GaPSe₂S₂ (P222) / derived from G0W0 with the Bethe-Salpeter equation (from r2SCAN) and from G0W0@r2SCAN / lowest singlet exciton binding energy as a fraction of the minimum direct G0W0 band gap: 24 %